Within harmonic transition-state theory on rev-vdW-DF2, CCHCHCHCHC* → CCHCHCHCC* + H* on Ir(111) precovered with 3.9 N/nm² (lateral cell area: 1.03 nm²) (remark: this method missed its lab check on clean surfaces' barriers; the layer rearranges into a higher form than its reference, and a lower one may exist) is found to have a log10(k$_{1}$/s⁻¹), forward step, T = 200 °C of -1.7, a log10(k$_{1}$/s⁻¹), forward step, T = 300 °C of 1.1 and a log10(k$_{1}$/s⁻¹), forward step, T = 400 °C of 3.0.
the reaction HCOOH* → CHOH* + O* on Mo(110) precovered with 2.3 (Cp) per nm² (1.75 nm² cell) was studied in harmonic transition-state theory on RPBE//rev-vdW-DF2 (remark: the barrier may be too high, as the path starts above the reactants' lowest state), where its log10(k$_{1}$/s⁻¹), forward step, T = 200 °C equals 9.5, its log10(k$_{1}$/s⁻¹), forward step, T = 300 °C equals 10.1 and its log10(k$_{1}$/s⁻¹), forward step, T = 400 °C equals 10.6.
the reaction Rh(acac)(cod)* → Rh(CH3C(O)CHC(CH2)O)(cod)* + H* on Rh(100) (acac: acetylacetonate, cod: 1,5-cyclooctadiene) was studied in harmonic transition-state theory on rev-vdW-DF2 (remark: this method missed its lab check on barriers), where its log10(k$_{1}$/s⁻¹), forward step, T = 200 °C equals 8.0, its log10(k$_{1}$/s⁻¹), forward step, T = 300 °C equals 8.7, its log10(k$_{1}$/s⁻¹), forward step, T = 400 °C equals 9.3 and its log10 of the probability of reaction per surface impingement from the gas at 300 °C equals 0.0.
the reaction Si2H6* → SiH3SiH2* + H* on Si-terminated NiSi2(111) precovered with 1.7 PF3 per nm² (1.15 nm² cell) was studied in harmonic transition-state theory on rev-vdW-DF2 (remark: this method missed its lab check on clean surfaces' barriers), where its log10(k$_{1}$/s⁻¹), forward step, T = 200 °C equals 7.0, its log10(k$_{1}$/s⁻¹), forward step, T = 300 °C equals 7.8, its log10(k$_{1}$/s⁻¹), forward step, T = 400 °C equals 8.4 and its log10 of the reactive uptake coefficient at 300 °C, excluding site blocking by the layer equals -3.8.
scission of Si$_{3}$H$_{8}$* into SiH$_{3}$SiH$_{2}$* and SiH$_{3}$* on Si-terminated WSi$_{2}$ (112) in its tetragonal form, precovered with 9.6 CO per nm² (lateral cell area: 1.24 nm²) was studied in harmonic transition-state theory on r²SCAN+rVV10//rev-vdW-DF2 (remark: the same calculation in rev-vdW-DF2 missed its lab check on clean surfaces' barriers; the surface itself rearranges; the layer rearranges into a lower form than its reference; the layer has a lower arrangement that the search missed; counts from the reactant's rearranged layer; the search may have missed a lower arrangement of the layer; may include a further rebuilding of the surface; the layer is metastable; a lower path may have been missed; no saddle, and the path may rise further), where its log10(k$_{1}$/s⁻¹), forward step, T = 200 °C equals -16.9, its log10(k$_{1}$/s⁻¹), forward step, T = 300 °C equals -11.6 and its log10(k$_{1}$/s⁻¹), forward step, T = 400 °C equals -7.8.
Hf(CH$_{3}$O)* → Hf* + CH$_{3}$O* on the Si-terminated HfSi(210) surface (b < c < a setting) was studied in harmonic transition-state theory on RPBE//rev-vdW-DF2 (remark: the saddle has no imaginary mode on a rigid slab), where its log10(k$_{1}$/s⁻¹), forward step, T = 200 °C equals -1.4, its log10(k$_{1}$/s⁻¹), forward step, T = 300 °C equals 1.1, its log10(k$_{1}$/s⁻¹), forward step, T = 400 °C equals 2.9 and its log10 k$_{b}$ (s⁻¹ per site, unit coverages) at 300 °C equals 7.5.
Within harmonic transition-state theory on r²SCAN+rVV10//rev-vdW-DF2, cleavage of hydrogen from surface-bound CH$_{3}$CH, with CH$_{3}$C and H both staying adsorbed, on NiAl(100) terminated by aluminum (remark: the same calculation in rev-vdW-DF2 missed its lab check on barriers) is found to have a log10(k$_{1}$/s⁻¹), forward step, T = 200 °C of -0.5, a log10(k$_{1}$/s⁻¹), forward step, T = 300 °C of 2.0, a log10(k$_{1}$/s⁻¹), forward step, T = 400 °C of 3.7 and a log10 k$_{b}$ (s⁻¹ per site, unit coverages) at 300 °C of 0.6.
Within harmonic transition-state theory on rev-vdW-DF2, the elementary step *CH$_{3}$Cl → *CH$_{3}$ + *Cl on tetragonal-phase MoSi$_{2}$(110) with mixed Mo/Si termination (remark: this method missed its lab check on barriers) is found to have a log10(k$_{1}$/s⁻¹), forward step, T = 200 °C of 6.7, a log10(k$_{1}$/s⁻¹), forward step, T = 300 °C of 8.0, a log10(k$_{1}$/s⁻¹), forward step, T = 400 °C of 8.9, a log10 k$_{b}$ (s⁻¹ per site, unit coverages) at 300 °C of -1.8 and a log10 of the probability of reaction per surface impingement from the gas at 300 °C of -1.2.
Ni(CH$_{2}$CHCH$_{2}$)$_{2}$* + H* → Ni(CH$_{2}$CHCH$_{2}$)* + CH$_{3}$CHCH$_{2}$* on Ni/Si-terminated NiSi(111) with 2.6 H·nm⁻² preadsorbed (lateral cell area: 1.16 nm²) was studied in harmonic transition-state theory on RPBE//rev-vdW-DF2 (remark: the layer rearranges into a higher form than its reference, and a lower one may exist; may be too fast, as any rise to the separated fragments isn't counted), where its log10 k$_{fwd}$ (s⁻¹ per site, unit coverages) at 200 °C equals 7.9, its log10 k$_{fwd}$ (s⁻¹ per site, unit coverages) at 300 °C equals 8.9 and its log10 k$_{fwd}$ (s⁻¹ per site, unit coverages) at 400 °C equals 9.7.
Within harmonic transition-state theory on RPBE//rev-vdW-DF2, the reaction AlH$_{2}$I* → AlH$_{2}$* + I* on Al-terminated D023-ZrAl$_{3}$(110) is found to have a log10(k$_{1}$/s⁻¹), forward step, T = 200 °C of 10.9, a log10(k$_{1}$/s⁻¹), forward step, T = 300 °C of 11.3, a log10(k$_{1}$/s⁻¹), forward step, T = 400 °C of 11.5, a log10 k$_{b}$ (s⁻¹ per site, unit coverages) at 300 °C of 11.0 and a log10 of the probability of reaction per surface impingement from the gas at 300 °C of 0.0.
Within harmonic transition-state theory on r²SCAN+rVV10//rev-vdW-DF2, the step 1,3-cyclohexadiene* → cyclo[CH$_{2}$CHCHCHCHCH]* + H* on Ru(0001) bearing a precoverage of 5.9 Cl atoms per nm² (1.02 nm² cell, chd: 1,3-cyclohexadiene) (remark: the same calculation in rev-vdW-DF2 missed its lab check on clean surfaces' barriers) is found to have a log10(k$_{1}$/s⁻¹), forward step, T = 200 °C of 12.0, a log10(k$_{1}$/s⁻¹), forward step, T = 300 °C of 12.2, a log10(k$_{1}$/s⁻¹), forward step, T = 400 °C of 12.4 and a log10 k$_{b}$ (s⁻¹ per site, unit coverages) at 300 °C of 7.9.
Within harmonic transition-state theory on r²SCAN+rVV10//rev-vdW-DF2, the reaction Ti(CH3)(NH3)Cp2* → Ti(CH3)Cp2* + NH3* on N/Ti-terminated TiN(100) (remark: the same calculation in rev-vdW-DF2 missed its lab check on barriers) is found to have a log10(k$_{1}$/s⁻¹), forward step, T = 200 °C of 10.6, a log10(k$_{1}$/s⁻¹), forward step, T = 300 °C of 11.2, a log10(k$_{1}$/s⁻¹), forward step, T = 400 °C of 11.5 and a log10 k$_{b}$ (s⁻¹ per site, unit coverages) at 300 °C of 2.0.
Within harmonic transition-state theory on optB88-vdW//rev-vdW-DF2, the surface reaction CH$_{3}$N_ads → CH$_{3}$_ads + N_ads on RuAl(110), Al/Ru termination (remark: the same calculation in rev-vdW-DF2 missed its lab check on barriers) is found to have a log10(k$_{1}$/s⁻¹), forward step, T = 200 °C of -2.4, a log10(k$_{1}$/s⁻¹), forward step, T = 300 °C of 0.3, a log10(k$_{1}$/s⁻¹), forward step, T = 400 °C of 2.2 and a log10 k$_{b}$ (s⁻¹ per site, unit coverages) at 300 °C of 0.8.
Within harmonic transition-state theory on RPBE//rev-vdW-DF2, the reaction Co(acac)3* → Co(acac)2* + acac* on Si-terminated CoSi2(111) precovered with 2.0 acac per nm² (1.49 nm² cell, acac: acetylacetonate) (remark: the surface itself rearranges; a lower path may have been missed; DFT didn't follow the whole path; may be too fast, as any rise to the separated fragments isn't counted; the reactant is unbound in this method, so this means little) is found to have a log10(k$_{1}$/s⁻¹), forward step, T = 200 °C of -27.5, a log10(k$_{1}$/s⁻¹), forward step, T = 300 °C of -21.0 and a log10(k$_{1}$/s⁻¹), forward step, T = 400 °C of -16.3.
Within harmonic transition-state theory on optB88-vdW//rev-vdW-DF2, CH$_{3}$CH$_{2}$CH$_{3}$* → CH$_{3}$CHCH$_{3}$* + H* on Al/Cu-terminated η2-CuAl(001) (axes b < c < a) (remark: the same calculation in rev-vdW-DF2 missed its lab check on barriers) is found to have a log10(k$_{1}$/s⁻¹), forward step, T = 200 °C of -0.8, a log10(k$_{1}$/s⁻¹), forward step, T = 300 °C of 1.4, a log10(k$_{1}$/s⁻¹), forward step, T = 400 °C of 2.9, a log10 k$_{b}$ (s⁻¹ per site, unit coverages) at 300 °C of 0.4 and a log10 of the probability of reaction per surface impingement from the gas at 300 °C of -10.5.
Within harmonic transition-state theory on RPBE//rev-vdW-DF2, the reaction SiH3Cl* → SiH3* + Cl* on Si-terminated C54-TiSi2(111) precovered with 3.9 (Cp) per nm² (lateral cell area: 1.82 nm²) (remark: the layer has a lower arrangement that the search missed; the surface itself rearranges; DFT didn't follow the whole path; the reactant is unbound in this method, so this means little) is found to have a log10(k$_{1}$/s⁻¹), forward step, T = 200 °C of -4.8, a log10(k$_{1}$/s⁻¹), forward step, T = 300 °C of -2.0 and a log10(k$_{1}$/s⁻¹), forward step, T = 400 °C of -0.1.